Calculated properties

We ran LDA on the (100) facet of manganese cobalt silicide MnCoSi (No. 62) (d_slab = 11.2 Å) (remark: doubtful: it includes the strain energy of another functional's geometry) and found that its surface formation energy is 2.82 J/m². When the (10-11) surface of LaCu2 (P6/mmm) (13.2 Å film) is calculated with GGA-PBEsol, the surface formation energy is 1.06 J/m². When the (11-20) facet of Al2NP (No. 160) (d_slab = 3.4 Å) is calculated with RPBE, the surface formation energy is 0.40 J/m². We ran PET-OMat-S (machine-learned potential) on the (100) surface of MnP-type NiSi (Pnma) (7.7 Å film) and found that its surface formation energy is 1.98 J/m². We ran GGA-PBE on the (110) facet of niobium arsenide (NbAs) (No. 109) (d_slab = 8.5 Å) (remark: doubtful: it includes the strain energy of another functional's geometry) and found that its surface formation energy is 1.79 J/m². When the (100) facet of strontium iron oxide SrFe2O3 (No. 65) (d_slab = 7.7 Å) is calculated with GGA-PBEsol, the surface formation energy is 0.84 J/m². When the (11-20) facet of Sn5SSe4 (No. 166) (d_slab = 8.4 Å) is calculated with GGA-PBE (remark: doubtful: it includes the strain energy of another functional's geometry), the surface formation energy is 0.16 J/m². When the (110) facet of beta-lutetium pyrosilicate (d_slab = 10.6 Å) is calculated with AM05 (remark: doubtful: it includes the strain energy of another functional's geometry), the surface formation energy is 1.10 J/m². When the (11-20) surface of Y2Sc2Si3 (P-6m2) (4.7 Å film) is calculated with r²SCAN, the surface formation energy is 1.07 J/m². When the (001) facet of hafnium diselenide (HfSe2) (No. 14) (d_slab = 6.5 Å) is calculated with GGA-PBEsol, the surface formation energy is 0.43 J/m². When the (001) facet of Ni-Cu compound NiCu2 (No. 139) (d_slab = 10.6 Å) is calculated with PW91, the surface formation energy is 1.85 J/m². When the (11-20) surface of K2ClBr (R-3m) (4.6 Å film) is calculated with GGA-PBE, the surface formation energy is 0.20 J/m². We ran LDA on the (11-20) facet of indium gallium antimonide In2GaSb3 (No. 156) (d_slab = 9.0 Å) (remark: doubtful: it includes the strain energy of another functional's geometry) and found that its surface formation energy is 0.55 J/m². When the (001) surface of CdO (Fm-3m) (18.8 Å film) is calculated with PET-OMAD-S (machine-learned potential), the surface formation energy is 0.63 J/m². Measurements on CdO (Fm-3m) find a mean surface energy of 0.5 J/m² (rough surface enthalpy from heat of dissolution of powder, heat of solution calorimetry). We ran BLYP on the (110) facet of Fe-Pt-Ni compound FePtNi2 (No. 74) (d_slab = 4.2 Å) (remark: doubtful: it includes the strain energy of another functional's geometry) and found that its surface formation energy is 1.33 J/m². When the (100) facet of molybdenum diphosphide (MoP2) (No. 12) (d_slab = 7.4 Å) is calculated with GGA-PBEsol, the surface formation energy is 1.75 J/m². We ran MEAM (force field) on the (0001) facet of η-TiNi3 (No. 194) (d_slab = 10.3 Å) and found that its surface formation energy is 2.10 J/m². When the (11-20) facet of cadmium zinc telluride CdZnTe2 (No. 156) (d_slab = 9.0 Å) is calculated with GGA-PBEsol (remark: doubtful: it includes the strain energy of another functional's geometry), the surface formation energy is 0.23 J/m². When the (10-10) facet of indium aluminum phosphide In2AlP3 (No. 164) (d_slab = 13.2 Å) is calculated with r²SCAN (remark: doubtful: it includes the strain energy of another functional's geometry), the surface formation energy is 0.58 J/m². We ran PET-OMat-S (machine-learned potential) on the (010) facet of Cd2SSe (No. 26) (d_slab = 21.9 Å) and found that its surface formation energy is 0.26 J/m². When the (010) facet of SnSiO4 (No. 65) (d_slab = 12.9 Å) is calculated with MACE-MPA-0 (machine-learned potential), the surface formation energy is 1.08 J/m². We ran RPBE on the (11-20) facet of Ga3As2Sb (No. 156) (d_slab = 8.3 Å) and found that its surface formation energy is 0.39 J/m². When the (0001) surface of alpha-Ga2O3 (R-3c) (6.8 Å film) is calculated with rSCAN (remark: doubtful: it includes the strain energy of another functional's geometry), the surface formation energy is 1.27 J/m². We ran MEAM (force field) on the (110) facet of Co-Al compound CoAl7 (No. 10) (d_slab = 7.2 Å) and found that its surface formation energy is 0.79 J/m². We ran GGA-PBE on the (001) surface of CoCu3 (C2/c) (5.3 Å film) (remark: doubtful: it includes the strain energy of another functional's geometry) and found that its surface formation energy is 2.11 J/m². We ran GGA-PBE on the (311) facet of gold (Au) (No. 225) (d_slab = 8.6 Å) (remark: doubtful: it includes the strain energy of another functional's geometry) and found that its surface formation energy is 0.91 J/m². When Au (fcc, Fm-3m) is measured, the mean surface energy is 1.4 J/m². We ran GGA-PBEsol on the (001) facet of hafnium sulfide Hf3S4 (No. 12) (d_slab = 16.9 Å) and found that its surface formation energy is 0.55 J/m². When the (010) surface of CoAl6 (Immm) (7.5 Å film) is calculated with MEAM (force field), the surface formation energy is 1.07 J/m². We ran GGA-PBE on the (111) facet of palladium (Pd) (No. 225) (d_slab = 8.9 Å) (remark: doubtful: it includes the strain energy of another functional's geometry) and found that its surface formation energy is 1.41 J/m². As measured, Pd (fcc, Fm-3m) has a mean surface energy of 2.1 J/m². When the (110) facet of periclase (magnesium oxide) (d_slab = 9.0 Å) is calculated with LDA (remark: doubtful: it includes the strain energy of another functional's geometry), the surface formation energy is 2.46 J/m². In the lab, MgO (Fm-3m) shows a surface energy of 1.2 J/m² (298 K). When the (100) facet of tetragonal hafnium oxide (d_slab = 5.4 Å) is calculated with GGA-PBE, the surface formation energy is 1.72 J/m². We ran GGA-PBE on the (100) surface of Pd2GeSi (Pmn21) (5.2 Å film) and found that its surface formation energy is 1.09 J/m².